Computed values

CuH3NCl in I213, O-on-Cl substitution, substituted fraction x = 1/8 by r2SCAN+D3(BJ)-ATM => substitution energy E_sub 1.85 eV
CdAl4As4Se in R3m, (11-20) surface, 4.0 Å film by hybrid DFT (HSE06) => electron affinity χ 3.33 eV
LiH2SeI in Pmma, As-on-Se substitution, substituted fraction x = 1/8 by DFT-PBEsol => unit-cell parameter a 7.245 Å, b-axis length 4.233 Å, c-axis length 6.568 Å, mean dopant–neighbour distance over the 2 closest atoms 1.532 Å, change in cell volume per atom -0.191 %
strontium sulfide SrS2 in C2/c, (010) surface, 11.2-Å-thick slab by optB88-vdW => electron affinity χ 2.92 eV
Zr2Sn3S5Se5 in Cm, sheet, 1 monolayer by rVV10 => electron affinity χ 6.08 eV
Mg2GeSe4 in I-42m by DFT-PBEsol => G_Hill 10.50 GPa, modulus of elasticity (Hill average) 27.96 GPa, C11 43.06 GPa, C12 17.54 GPa, C13 24.95 GPa
intermetallic CoAu5, (101) film, film thickness ~11 Å, {331}-oriented with respect to the parent cubic axes, Zn in place of the outermost Au by hybrid DFT (HSE06) => net magnetization 0.37 Bohr magnetons per atom
manganese telluride MnTe2 in P-3m1 by DFT (LDA) (remark: doubtful) => G_Hill 24.56 GPa, modulus of elasticity (Hill average) 61.92 GPa, C11 94.78 GPa, C12 19.12 GPa, C13 29.56 GPa, C33 52.00 GPa
HfTaAg in P4/nmm, (101) surface, 12.8 Å film by DFT (r2SCAN) => work function 3.98 eV
hafnium germanide Hf2Ge in I4/mcm, Mg-on-Hf substitution, substituted fraction x = 1/16 by hybrid DFT (HSE06) => electronic DOS in a window of about ±0.4 eV centered on the Fermi energy 0.398 states/eV per atom
Cs2RhF4Cl2 in I4/mmm, neutral interstitial Cl, supercell of 36 atoms by hybrid DFT (HSE06) => calculated widest band gap in the vicinity of the Fermi level 1.045 eV, calculated E_LUMO − E_HOMO 0.568 eV, net μ_spin per cell 3 μB, largest atomic spin magnetic moment 0.711 μB
barium gold phosphide Ba2AuP in R3m, (11-20) surface, 9.1-Å-thick slab by DFT (r2SCAN) => calculated smallest direct gap 0.838 eV
indium gallium aluminum nitride InGa5Al2N8 in P-42m, neutral Al vacancy defect (site 2 of 2), supercell of 32 atoms by DFT-PBEsol => net μ_spin per cell 3 μB, largest atomic spin magnetic moment 0.518 μB
scandium indium gallium nitride ScInGaN3 in C2, neutral In-on-Ga antisite (site 2 of 2), supercell of 36 atoms by DFT (r2SCAN) => average outward breathing displacement of the defect's nearest neighbours 0.100 Å, maximum host-atom displacement Δr_max 0.159 Å
In6AsSb5 in P1, Pb-on-In substitution (site 3 of 6), substituted fraction x = 1/18 by hybrid DFT (HSE06) (remark: doubtful: it includes the strain energy of another functional's geometry) => substitution energy E_sub 1.24 eV
(10-10)-oriented intermetallic SrZn2 surface in P63/mmc, 5.0-Å-thick slab by DFT-PBEsol => avg. NN distance rNN 2.771 Å, distance between the top and bottom atomic planes of the slab 3.779 Å, min. internuclear distance 2.502 Å
Sr3BeN2O in P4/mmm, Ga-on-Be substitution, substituted fraction x = 1/4 by hybrid DFT (HSE06) => calculated E_LUMO − E_HOMO 0.000 eV
intermetallic BaCu2Al3 in P6/mmm, neutral Cu-on-Al antisite, supercell of 36 atoms by DFT-PBEsol => electronic DOS in a window of about ±0.4 eV centered on the Fermi energy 0.412 states/eV per atom
Cs2SnCl4Br2 in I4/mmm by DFT (r2SCAN) => unit-cell parameter a 7.617 Å, c-axis length 10.44 Å
zirconium molybdenum oxide ZrMoO4 in Cmmm by DFT (r2SCAN) => calculated E_gap 0.00 eV
intermetallic Ag3Zn4Al2 in C2/m by DFT (r2SCAN) => electronic DOS in a window of about ±0.4 eV centered on the Fermi energy 0.296 states/eV per atom
barium palladium copper antimonide BaPdCuSb2 in P4/nmm, (100) surface, 7.0-Å-thick slab by TM => calculated E_gap 0.00 eV
indium gallium sulfide InGaS2 in C2/c, (100) surface, 11.7-Å-thick slab by PET-OMAD-S (machine-learned potential) => specific surface energy 0.07 J/m2
Cd5ZnSe3Te3 in P3m1, Sb-on-Te substitution (site 2 of 3), substituted fraction x = 1/9 by r2SCAN+D4 (remark: doubtful) => calculated widest band gap in the vicinity of the Fermi level 0.523 eV